Calculated properties

When ZnHgTi2O6 (R3) (+1.2% uniaxial strain along [0001]) is calculated with PET-OMAD-S (machine-learned potential), the ΔE vs. the undeformed cell is 0.740 meV/atom and the uniaxial normal stress (compression negative) is 1.788 GPa.